Calculated properties

compound; space group; system; functional; result
Al₂CuTi₃; P2/m; neutral Al vacancy (VAl) (site 1 of 3), 24-atom supercell, referenced to the pure elements; r2SCAN+D3(BJ)-ATM; defect formation enthalpy ΔHf 3.13 eV
MgPd₅; R32; -; PBEsol; density of states N(E) averaged over approximately EF ± 0.4 eV 1.264 states/eV per atom
BrCs₅H₄; C2/m; neutral H vacancy (VH) (site 2 of 2), 30-atom supercell, referenced to the pure elements; r²SCAN; defect formation enthalpy ΔHf 0.80 eV
Co₅Mn₆Ni (0 0 1); Immm; 6.0 Å thin film; r2SCAN+rVV10; surface energy σ 2.75 J/m²